When MoSSe (#186) (+2.25% biaxial strain in the (0001) plane) is calculated with TASK, the theoretical smallest direct gap is 1.533 eV.

We ran B3LYP on Al$_5$P$_4$As (#160) and found that its theoretical smallest direct gap is 3.575 eV.

When Ba$_2$ZrTiO$_6$ (barium zirconium titanium oxide) (#123) (+1% uniaxial strain along [110]) is calculated with PBE, the theoretical smallest direct gap is 1.945 eV.

When Ge$_2$SbScTe$_5$ (#156) is calculated with LDA (VWN), the theoretical smallest direct gap is 0.441 eV.